When Nb on 1L 1T-HfS<sub>2</sub> (one adsorbed atom) is calculated with r2SCAN+rVV10 (remark: this method missed its lab check on metal adatoms), the adatom adsorption energy E<sub>ads</sub> (gas-phase atom as zero, negative if bound) is -4.457 eV.
We ran PBEsol on Ta/Pt(100) (single adatom) (remark: the same calculation in r2SCAN+rVV10 missed its lab check on metal adatoms; the adatom is metastable, as it's lower once it enters or rearranges the surface) and found that its adatom adsorption energy E<sub>ads</sub> (gas-phase atom as zero, negative if bound) is -10.207 eV.
We ran r2SCAN+rVV10 on a single zirconium atom on the TiN(111) surface capped by a full NH monolayer at the lattice sites of the next nitrogen layer (remark: this method missed its lab check on metal adatoms; the adatom is metastable, as it's lower once it enters or rearranges the surface; it has partly or wholly broken a bond of the surface; an idealized termination) and found that its adatom adsorption energy E<sub>ads</sub> (gas-phase atom as zero, negative if bound) is -6.703 eV.
We ran r2SCAN+rVV10 on a single S adatom on bare WC(0001), ending in W (remark: not checked against measurements) and found that its adatom adsorption energy E<sub>ads</sub> (gas-phase atom as zero, negative if bound) is -6.849 eV.